ωB97M-V//ωB97X-D3(BJ) gives the gas-phase reaction InH<sub>3</sub>(C<sub>2</sub>H<sub>4</sub>)⁻ → InH<sub>3</sub>⁻ + C<sub>2</sub>H<sub>4</sub> (remark: not checked against measurements) an energy of dissociation at 0 K of 0.28 eV.

ωB97M-V//ωB97X-D3(BJ) gives the breakup of the free negative ion SOF<sub>2</sub>⁻ into SF<sub>2</sub>⁻ and O fragments (remark: not checked against measurements) an energy of dissociation at 0 K of 5.17 eV.

ωB97M-V//ωB97X-D3(BJ) gives the gas-phase dissociation InMe2(NiPr2)⁻ → InMe(NiPr2)⁻ + CH3 (remark: not checked against measurements) an energy of dissociation at 0 K of 1.47 eV.

ωB97M-V//ωB97X-D3(BJ) predicts that the gas-phase dissociation Sn(acac)⁺ → Sn + acac⁺ (rearranged) (acac: acetylacetonato) (remark: not checked against measurements; an atom's spin-orbit lowering may be too small) has an energy of dissociation at 0 K of 6.22 eV.

ωB97M-V//ωB97X-D3(BJ) gives the dissociation of AcOH⁺ into HOCO⁺ and CH<sub>3</sub> in the gas phase (parent molecule: acetic acid) (remark: not checked against measurements) an energy of dissociation at 0 K of 1.61 eV.

ωB97M-V//ωB97X-D3(BJ) predicts that the gas-phase dissociation Hf(CH2tBu)Cl3⁺ (rearranged) → Hf(CH2tBu)Cl2⁺ (rearranged) + Cl (remark: not checked against measurements) has an energy of dissociation at 0 K of 2.73 eV.

ωB97M-V//ωB97X-D3(BJ) gives gas-phase bond cleavage in CF<sub>2</sub>ClBr⁻ yielding CF<sub>2</sub>Br + Cl⁻ (remark: not checked against measurements) an energy of dissociation at 0 K of 0.92 eV.

ωB97M-V//ωB97X-D3(BJ) predicts that the fragmentation pathway [WHF<sub>4</sub>]⁺ → WF<sub>4</sub> + [H]⁺ (gas phase) (remark: not checked against measurements) has an energy of dissociation at 0 K of 6.68 eV.

ωB97M-V//ωB97X-D3(BJ) predicts that the gas-phase dissociation InMe3(NCMe)⁺ → InMe2(NCMe)⁺ + CH3 (NCMe: acetonitrile) (remark: not checked against measurements) has an energy of dissociation at 0 K of 0.39 eV.

ωB97M-V//ωB97X-D3(BJ) gives the gas-phase dissociation SiMe2(NEt2)⁺ → SiMe(NEt2)⁺ + CH3 (remark: not checked against measurements) an energy of dissociation at 0 K of 4.19 eV.

ωB97M-V//ωB97X-D3(BJ) predicts that the gas-phase dissociation NiCl2(cod)⁻ → NiCl2⁻ + cod (cod: 1,5-cyclooctadiene) (remark: not checked against measurements) has an energy of dissociation at 0 K of 0.54 eV.

ωB97M-V//ωB97X-D3(BJ) predicts that the gas-phase dissociation GeMe(vinyl)⁻ → GeMe + C2H3⁻ (remark: not checked against measurements) has an energy of dissociation at 0 K of 3.18 eV.

ωB97M-V//ωB97X-D3(BJ) gives gas-phase bond cleavage in MoF<sub>4</sub>⁻ yielding MoF<sub>3</sub> + F⁻ (remark: not checked against measurements) an energy of dissociation at 0 K of 3.60 eV.

ωB97M-V//ωB97X-D3(BJ) predicts that the gas-phase dissociation Ga(allyl)⁺ → Ga⁺ + allyl (remark: not checked against measurements) has an energy of dissociation at 0 K of 0.91 eV.

ωB97M-V//ωB97X-D3(BJ) gives the gas-phase dissociation SnMe3(OSiMe3)⁺ → SnMe3 + OSiMe3⁺ (rearranged) (remark: not checked against measurements) an energy of dissociation at 0 K of 1.66 eV.

ωB97M-V//ωB97X-D3(BJ) predicts that the gas-phase dissociation ZnMeCl⁻ → ZnCl + CH3⁻ (remark: not checked against measurements) has an energy of dissociation at 0 K of 3.32 eV.

ωB97M-V//ωB97X-D3(BJ) gives the gas-phase dissociation BCl3(NCMe)⁺ → BCl2(NCMe)⁺ + Cl (NCMe: acetonitrile) (remark: not checked against measurements) an energy of dissociation at 0 K of 0.43 eV.

ωB97M-V//ωB97X-D3(BJ) gives the gas-phase dissociation IrCp(SMe2)⁺ → IrCp⁺ + Me2S (remark: not checked against measurements) an energy of dissociation at 0 K of 2.63 eV.

ωB97M-V//ωB97X-D3(BJ) predicts that the gas-phase dissociation CuCl(py)⁺ → CuCl + pyridine⁺ (py: pyridine) (remark: not checked against measurements; the double hybrid and the other functionals disagree) has an energy of dissociation at 0 K of 2.51 eV.

ωB97M-V//ωB97X-D3(BJ) gives the gas-phase dissociation SiH(NMe2)2⁺ → Si(NMe2)2⁺ + H (remark: not checked against measurements) an energy of dissociation at 0 K of 3.97 eV.

ωB97M-V//ωB97X-D3(BJ) predicts that the gas-phase dissociation InF3(C2H4)⁻ → InF2(C2H4)⁻ (as loosely held pieces) + F (remark: not checked against measurements) has an energy of dissociation at 0 K of 3.55 eV.

ωB97M-V//ωB97X-D3(BJ) predicts that the gas-phase dissociation MoCl(OMe)⁺ → Mo(OMe)⁺ + Cl (remark: not checked against measurements) has an energy of dissociation at 0 K of 4.00 eV.

ωB97M-V//ωB97X-D3(BJ) predicts that the gas-phase dissociation AsN⁻ → As⁻ + N (parent molecule: arsenic mononitride) (remark: not checked against measurements) has an energy of dissociation at 0 K of 4.29 eV.

ωB97M-V//ωB97X-D3(BJ) predicts that the gas-phase dissociation WO2(NH2)⁺ → WO2 + NH2⁺ (remark: not checked against measurements; spin-contaminated) has an energy of dissociation at 0 K of 7.03 eV.

ωB97M-V//ωB97X-D3(BJ) predicts that the gas-phase dissociation AlCl2(NHMe)⁻ → AlCl2⁻ + NHMe (remark: not checked against measurements) has an energy of dissociation at 0 K of 2.42 eV.

ωB97M-V//ωB97X-D3(BJ) predicts that the gas-phase dissociation MoO2Cl(OH)⁻ → MoO2Cl⁻ + OH (remark: not checked against measurements; a ground state's spin is unsure) has an energy of dissociation at 0 K of 4.16 eV.

ωB97M-V//ωB97X-D3(BJ) gives the fragmentation pathway [SiH<sub>2</sub>Cl<sub>2</sub>]⁺ → SiHCl<sub>2</sub> + [H]⁺ (gas phase) (remark: not checked against measurements) an energy of dissociation at 0 K of 6.13 eV.

ωB97M-V//ωB97X-D3(BJ) predicts that the gas-phase dissociation acnac⁻ → CH3C(O)CHC(CH3)N⁻ + CH3 (parent molecule: the neutral radical of the 4-methylamino-3-penten-2-onato ligand) (remark: not checked against measurements) has an energy of dissociation at 0 K of 3.12 eV.

ωB97M-V//ωB97X-D3(BJ) gives the gas-phase dissociation n-C3F7⁺ → C2F4⁺ + CF3 (parent molecule: heptafluoropropyl radical) (remark: not checked against measurements) an energy of dissociation at 0 K of 2.53 eV.

ωB97M-V//ωB97X-D3(BJ) gives the fragmentation pathway [SeHI]⁺ → SeI + [H]⁺ (gas phase) (remark: not checked against measurements) an energy of dissociation at 0 K of 7.44 eV.

ωB97M-V//ωB97X-D3(BJ) predicts that the breakup of the free negative ion SeCl<sub>2</sub>⁻ into SeCl⁻ and Cl fragments (remark: not checked against measurements) has an energy of dissociation at 0 K of 2.46 eV.

ωB97M-V//ωB97X-D3(BJ) gives the gas-phase dissociation SnCl4(py)⁺ (in loosely held pieces) → SnCl3(py) + Cl⁺ (py: pyridine) (remark: not checked against measurements; DFT may falsely share the charge between the ion's pieces) an energy of dissociation at 0 K of 6.98 eV.